Calculated properties

Formula; Symmetry; System; Method; Remark; Result
Ta2W3MoN6; P3m1; neutral N vacancy (next to 3 Mo and 1 W), 48-atom cell; HSE06; -; density of states within about 0.4 eV of the Fermi energy 0.404 states/eV per atom
ordered Ta0.5Nb0.5Co4Al; P3m1; -; PBEsol; -; "density of states within about 0.4 eV of the Fermi energy 1.229 states/eV per atom; spin polarization near E_F -13.52 %; maximum atom-resolved spin moment 0.901 μ_B"
AgBaMg2Zn; I4mm; Cd_Ag, 1 in every 9 substituted; PBEsol; -; density of states within about 0.4 eV of the Fermi energy 0.675 states/eV per atom
Hf6BGe2; P31m; -; rev-vdW-DF2; -; density of states within about 0.4 eV of the Fermi energy 0.684 states/eV per atom
Pd9Ti2V; P4/mmm; Vac_Pd^{0} (site 4 of 4), supercell of 48 atoms; r²SCAN+rVV10; -; "density of states within about 0.4 eV of the Fermi energy 0.433 states/eV per atom; spin polarization near E_F 42.82 %; total magnetic moment per cell 6.927 μ_B; maximum atom-resolved spin moment 2.001 μ_B"
Al12W; Im-3; -; r²SCAN; doubtful; density of states within about 0.4 eV of the Fermi energy 0.300 states/eV per atom
beta-BW; -; P_B, 7.14% P-doped; PBEsol; -; density of states within about 0.4 eV of the Fermi energy 0.386 states/eV per atom
Fe3Mn2; P4/mmm; Cr_Mn (site 1 of 2), 12.5% Cr-doped; r²SCAN; doubtful: the cells may be in different spin or electronic states, so their differences needn't come from the stated change; "density of states within about 0.4 eV of the Fermi energy 0.762 states/eV per atom; spin polarization near E_F -33.43 %; total magnetic moment per cell 41.13 μ_B; maximum atom-resolved spin moment 3.608 μ_B"
Fe2Pd5; P-1; Mn substituting for Fe, 1 in 8; PBEsol; -; "density of states within about 0.4 eV of the Fermi energy 0.842 states/eV per atom; spin polarization near E_F -48.87 %; total magnetic moment per cell 32.47 μ_B; maximum atom-resolved spin moment 3.811 μ_B"
V4C3; Cmmm; neutral C interstitial, 28-atom cell; LDA; -; density of states within about 0.4 eV of the Fermi energy 0.537 states/eV per atom
Mg2Au4AgZn; P4/mmm; neutral Ag-on-Au antisite, 32-atom cell; GAM; -; density of states within about 0.4 eV of the Fermi energy 0.272 states/eV per atom
AgIr2Mg6; P-3m1; -; r²SCAN+SOC; -; density of states within about 0.4 eV of the Fermi energy 0.373 states/eV per atom
BGaRu2; C2/c; -; TASK; -; density of states within about 0.4 eV of the Fermi energy 0.379 states/eV per atom
BiIn5Mg2; Pbam; V_In^{0} (site 1 of 3), supercell of 32 atoms; r²SCAN; -; density of states within about 0.4 eV of the Fermi energy 0.428 states/eV per atom
FeNi4; R-3m; Au_Ni (next to 3 Fe and 9 Ni), 1 in every 28 substituted; r²SCAN; -; "density of states within about 0.4 eV of the Fermi energy 1.000 states/eV per atom; spin polarization near E_F -71.99 %; total magnetic moment per cell 39.42 μ_B; maximum atom-resolved spin moment 2.916 μ_B"
GaHf2Mn3; R-3m; Hf_Mn^{0}, supercell of 24 atoms; LDA; -; density of states within about 0.4 eV of the Fermi energy 1.007 states/eV per atom
Ta2CrFe; Fm-3m; neutral Ta vacancy, 32-atom cell; PBEsol; -; "density of states within about 0.4 eV of the Fermi energy 0.864 states/eV per atom; spin polarization near E_F -3.14 %; maximum atom-resolved spin moment 0.074 μ_B"
Co4CuNi2; P3m1; Ag_Ni (site 3 of 4), 8.33% Ag-doped; PBEsol; -; "density of states within about 0.4 eV of the Fermi energy 1.003 states/eV per atom; spin polarization near E_F -57.24 %; total magnetic moment per cell 44.84 μ_B; maximum atom-resolved spin moment 1.709 μ_B"
In7Ni3; Im-3m; In_i^{0}, supercell of 40 atoms; r²SCAN+rVV10; -; density of states within about 0.4 eV of the Fermi energy 0.247 states/eV per atom
CLa6O5; C2/m; O_i^{0}, supercell of 36 atoms; v2-sregTM; -; density of states within about 0.4 eV of the Fermi energy 0.326 states/eV per atom
AsNbOY; P4/nmm; Y_Nb^{0}, supercell of 32 atoms; LDA; -; density of states within about 0.4 eV of the Fermi energy 0.438 states/eV per atom
C3Hf2Nb; P-3m1; V_C^{0} (next to 3 Hf and 3 Nb), supercell of 24 atoms; PBEsol; -; density of states within about 0.4 eV of the Fermi energy 0.267 states/eV per atom
AgAu2Mg2; P4/mbm; -; HSE06; doubtful; density of states within about 0.4 eV of the Fermi energy 0.251 states/eV per atom
ordered Zr0.5Ti0.5N; P4mm; C_N (site 1 of 8), 6.25% C-doped; PBEsol; -; density of states within about 0.4 eV of the Fermi energy 0.390 states/eV per atom